Simulation summary

- hexachlorobenzene (C₆Cl₆), (100)-plane biaxial strain: +0.5%: rVV10 energy relative to the unstrained cell 0.054 meV/atom, mean in-plane stress, positive in tension 0.122 GPa
- Mg₂GeSiO₆ [Cc], uniaxial [001] strain of -1.2%: DFT-r2SCAN energy relative to the unstrained cell 1.172 meV/atom, uniaxial stress, positive in tension -2.651 GPa
- Cd₂ZnS₂Te [P3m1], uniaxial [11̄00] strain of -1.5%: DFT (LDA) energy relative to the unstrained cell 0.777 meV/atom, uniaxial stress, positive in tension -0.727 GPa
- C₂H₆Cl₅SeTa [Cmc2₁], shear strain of +2.25% between the [001] and [100] directions: MACE-MPA-0+D3(BJ) (machine-learned potential) energy relative to the unstrained cell -0.032 meV/atom, shear stress -0.043 GPa
- β-PbO2 [P42/mnm], +1.5% shear strain between [001] and [110]: MS1 energy relative to the unstrained cell 0.421 meV/atom, shear stress 0.607 GPa
- cadmium diarsenide (CdAs₂) [I4₁22], (110)-plane biaxial strain: +2%: SevenNet-l3i5+D3(BJ) (machine-learned potential) energy relative to the unstrained cell 4.203 meV/atom, mean in-plane stress, positive in tension 1.309 GPa
- pseudobrookite Sc₂TiO₅, +2.4% biaxial (001) strain at constant perpendicular cell length: rigid-ion Morse (force field) energy relative to the unstrained cell 19.19 meV/atom, mean in-plane stress, positive in tension 9.355 GPa
- hafnium niobium oxide HfNb₃O₈ [R3̄m], (0001)-plane biaxial strain: +2%: PET-OMAD-S (machine-learned potential) energy relative to the unstrained cell 7.750 meV/atom, mean in-plane stress, positive in tension 5.838 GPa
- Ti-Pd-Ni-Al compound Ti₂PdNi₃Al₂ [P3m1], uniaxial [11̄00] strain of +2%: PET-OMAD-S (machine-learned potential) energy relative to the unstrained cell 2.824 meV/atom, uniaxial stress, positive in tension 3.322 GPa
- M-type lutetium tantalate [C2/c], +2% biaxial (100) strain at constant perpendicular cell length: PET-OMat-S (machine-learned potential) energy relative to the unstrained cell 10.68 meV/atom, mean in-plane stress, positive in tension 6.662 GPa
- Cr-Co compound CrCo₇ [P4/mmm], +3% biaxial (001) strain at constant perpendicular cell length: MACE-MPA-0 (machine-learned potential) energy relative to the unstrained cell 23.72 meV/atom, mean in-plane stress, positive in tension 10.63 GPa
- La₄As₂SSe₂ [C2/m], uniaxial [010] strain of +1%: CHGNet 0.3.0 (machine-learned potential) energy relative to the unstrained cell 0.389 meV/atom, uniaxial stress, positive in tension 0.397 GPa
- Au₂CdGeS₄ [Pmn2₁], (100)-plane biaxial strain: -0.8%: DFT-r2SCAN energy relative to the unstrained cell 0.575 meV/atom, mean in-plane stress, positive in tension -0.414 GPa
- cubic perovskite strontium ferrate(IV), +2% biaxial (111) strain at constant perpendicular cell length: DFT-r2SCAN (remark: doubtful) energy relative to the unstrained cell 10.33 meV/atom
- molybdenum tungsten platinum silicide MoWPt₄Si₆ [Pm], (001)-plane biaxial strain: -2%: PET-OMAD-S (machine-learned potential) energy relative to the unstrained cell 14.11 meV/atom, mean in-plane stress, positive in tension -7.859 GPa
- PbSn4HgSe6 [P2/m], +3% biaxial strain in the (010) plane, other dimensions held: MACE-MPA-0 (machine-learned potential) energy relative to the unstrained cell 14.33 meV/atom, mean in-plane stress, positive in tension 2.571 GPa
- Sr₂Au₂PAs [P6̄m2], uniaxial [112̄0] strain of -1.2%: DFT-PBEsol energy relative to the unstrained cell 1.408 meV/atom, uniaxial stress, positive in tension -1.586 GPa
- fcc iridium [Fm3̄m], (110)-plane biaxial strain: -3%: GFN1-xTB (tight binding) energy relative to the unstrained cell 37.13 meV/atom, mean in-plane stress, positive in tension -11.92 GPa
- cinnabar-type cadmium telluride, shear strain of +3% between the [112̄0] and [11̄00] directions: DFT (LDA) energy relative to the unstrained cell -4.618 meV/atom, shear stress 0.529 GPa
- La-Ni compound La₂Ni₃ [Cmce], uniaxial [001] strain of +1%: MACE-MPA-0 (machine-learned potential) energy relative to the unstrained cell 0.217 meV/atom, uniaxial stress, positive in tension 0.369 GPa
- Mg₆SnSiNF [F4̄3m], -2.4% strain along the [111] axis, no transverse cell relaxation: revTPSS energy relative to the unstrained cell 4.696 meV/atom, uniaxial stress, positive in tension -3.352 GPa
- gamma-molybdenum monocarbide [P6̄m2], shear strain of +5.4% between the [0001] and [112̄0] directions: PET-OMAD-S (machine-learned potential) energy relative to the unstrained cell 19.88 meV/atom, shear stress 11.73 GPa
- Mg₂ZnBN₃ [P6₃/mmc], (0001)-plane biaxial strain: -1.5%: PET-OMat-S (machine-learned potential) energy relative to the unstrained cell 4.413 meV/atom, mean in-plane stress, positive in tension -3.882 GPa
- WMo₂S₂Se₄ [Cm], (001)-plane biaxial strain: -1.2%: PET-OMAD-S+D3(BJ) (machine-learned potential) energy relative to the unstrained cell 2.538 meV/atom, mean in-plane stress, positive in tension -1.956 GPa